Sc6As2PSb3 in C2/m by MACE-MPA-0 (machine-learned potential) → lowest optical phonon at the zone centre (negative if imaginary) 77.73 cm⁻¹
Al4CO4 in Cmc21, +1.5% uniaxial strain along [001] by CHGNet 0.3.0 (machine-learned potential) → lowest optical phonon at the zone centre (negative if imaginary) 111.1 cm⁻¹
Cs4PI in R-3m by PET-OMat-S (machine-learned potential) → lowest optical phonon at the zone centre (negative if imaginary) 22.54 cm⁻¹
Zn2Y2Cu2As3P in Cm by DFT-r2SCAN → lowest optical phonon at the zone centre (negative if imaginary) 67.74 cm⁻¹
Bi2O2S in Pnnm by PET-MAD-S 1.6 (machine-learned potential) → lowest optical phonon at the zone centre (negative if imaginary) 15.39 cm⁻¹
Ba2CdWO6 in I4/m, at 2 GPa by DFT-HSE06 → lowest optical phonon at the zone centre (negative if imaginary) 35.35 cm⁻¹
Y2Co2RhSi in C2/m by DFT-PBEsol → lowest optical phonon at the zone centre (negative if imaginary) 99.67 cm⁻¹
Hg3ZnSeTe3 in Pmm2, +2.4% biaxial strain in the (001) plane, other dimensions held by DFT-PBEsol → lowest optical phonon at the zone centre (negative if imaginary) 23.67 cm⁻¹